Calculated properties

[LDA] ZrN (zirconium nitride) in P6₃/mmc, (101̄0)-oriented surface, 11.1 Å thick film (remark: doubtful: it includes the strain energy of another functional's geometry): surface formation energy = 2.57 J m⁻²
[vdW-DF-C09] BaSrHf2O6 in I-42m, (100) surface, 11.7 Å film (remark: doubtful: it includes the strain energy of another functional's geometry): surface formation energy = 1.59 J m⁻²
[LDA] TiMo in Cmmm, (010)-oriented surface, 4.7 Å thick film: surface formation energy = 2.59 J m⁻²
[PET-OMAD-S (machine-learned potential)] LuNbO₄ (lutetium niobate) in I4₁/amd, (110)-oriented surface, 5.0 Å thick film: surface formation energy = 0.45 J m⁻²
[SevenNet-0+D3(BJ) (machine-learned potential)] CdZnSe₂ in P3m1, (112̄0)-oriented surface, 6.2 Å thick film: surface formation energy = 0.45 J m⁻²
[PBEsol+D3(BJ)] RbLaF₄ in R3̄m, (112̄0)-oriented surface, 4.2 Å thick film: surface formation energy = 0.58 J m⁻²
[r2SCAN+SOC] PbSiGe2 in Pmn21, (100) surface, 10.5 Å film (remark: doubtful: it includes the strain energy of another functional's geometry): surface formation energy = 0.80 J m⁻²
[r²SCAN] PtCu₃ in Pm3̄m, (111)-oriented surface, 10.8 Å thick film: surface formation energy = 1.63 J m⁻²
[PBEsol] RuCoAl₂ in P4/mmm, (110)-oriented surface, 10.3 Å thick film: surface formation energy = 2.49 J m⁻²
[PBE] orthorhombic calcium zirconate in Pnma, (100)-oriented surface, 8.7 Å thick film: surface formation energy = 1.16 J m⁻²
[MACE-MPA-0+D3(BJ) (machine-learned potential)] orthorhombic zinc germanium nitride, (100)-oriented surface, 8.2 Å thick film: surface formation energy = 1.89 J m⁻²
[PBEsol] HfZrO4 in P21/m, (010) surface, 7.1 Å film: surface formation energy = 1.15 J m⁻²
[PET-OMat-S (machine-learned potential)] Pd in Fm-3m, (001) surface, 9.9 Å film: surface formation energy = 1.48 J m⁻² [observed: Pd (fcc, Fm-3m): mean surface energy 2.1 J/m²]
[LDA] CoNi₂Si₆ in Immm, (100)-oriented surface, 5.6 Å thick film: surface formation energy = 1.84 J m⁻²
[r²SCAN] Ru₂GeSi in P2₁, (100)-oriented surface, 9.6 Å thick film: surface formation energy = 1.95 J m⁻²
[PBE] ZrPtSi2 in Pmn21, (010) surface, 11.5 Å film: surface formation energy = 1.73 J m⁻²
[PBE+D3] GaAl₃As₄ in R3m, (112̄0)-oriented surface, 6.0 Å thick film (remark: doubtful: it includes the strain energy of another functional's geometry): surface formation energy = 0.94 J m⁻²
[optB88-vdW] SrLa in P-6m2, (11-20) surface, 7.7 Å film (remark: doubtful: it includes the strain energy of another functional's geometry): surface formation energy = 0.85 J m⁻²
[WC] NiTeSe in P3m1, (112̄0)-oriented surface, 3.7 Å thick film (remark: doubtful: it includes the strain energy of another functional's geometry): surface formation energy = 0.48 J m⁻²
[PBE] BiSI (bismuth sulfoiodide) in Pnma, (010)-oriented surface, 8.3 Å thick film: surface formation energy = 0.19 J m⁻²
[PBEsol+D3(BJ)] GaAl₄P₅ in Imm2, (100)-oriented surface, 7.8 Å thick film (remark: doubtful: it includes the strain energy of another functional's geometry): surface formation energy = 1.23 J m⁻²
[PBE] ScTaGaAl in Pmm2, (110)-oriented surface, 4.7 Å thick film (remark: doubtful: it includes the strain energy of another functional's geometry): surface formation energy = 1.40 J m⁻²
[PBEsol] Al₂O₃ (alumina) in Pnnm, (010)-oriented surface, 19.4 Å thick film (remark: doubtful: it includes the strain energy of another functional's geometry): surface formation energy = 1.70 J m⁻² [observed: Al2O3 (phase not stated): mean surface energy 0.9 J/m²]
[PBE] rhombohedral antimony in R3̄m, (112̄0)-oriented surface, 6.6 Å thick film: surface formation energy = 0.39 J m⁻²
[MS2] CdZnTe₂ in I4̄2d, (110)-oriented surface, 11.1 Å thick film (remark: doubtful: it includes the strain energy of another functional's geometry): surface formation energy = 0.30 J m⁻²
[r2SCAN+rVV10] Sr₂MgB₂O₆ in C2/m, (100)-oriented surface, 12.0 Å thick film (remark: doubtful: it includes the strain energy of another functional's geometry): surface formation energy = 1.23 J m⁻²
[r²SCAN] Pb₅S₃Se₂ in R3̄m, (112̄0)-oriented surface, 6.3 Å thick film (remark: doubtful: it includes the strain energy of another functional's geometry): surface formation energy = 0.61 J m⁻²
[r²SCAN] NbCrAlC in P6̄m2, (112̄0)-oriented surface, 7.4 Å thick film (remark: doubtful: it includes the strain energy of another functional's geometry): surface formation energy = 2.31 J m⁻²
[r2SCAN+D3(BJ)] ZrWGe₂Si₂ in Amm2, (010)-oriented surface, 9.5 Å thick film (remark: doubtful: it includes the strain energy of another functional's geometry): surface formation energy = 1.88 J m⁻²
[optB86b-vdW] SnCdTe₂ in R3̄m, (112̄0)-oriented surface, 8.9 Å thick film (remark: doubtful: it includes the strain energy of another functional's geometry): surface formation energy = 0.42 J m⁻²
[non-SCC DFTB (tight binding)] stishovite (silica), (100)-oriented surface, 8.4 Å thick film: surface formation energy = 0.87 J m⁻² [observed: SiO2 (amorphous): mean surface energy 0.259 J/m² (296 K, surface enthalpy, dried precipitated silica gel, heat of solution calorimetry)]
[LDA] Heusler Co₂MnSi, (110)-oriented surface, 7.8 Å thick film: surface formation energy = 2.54 J m⁻²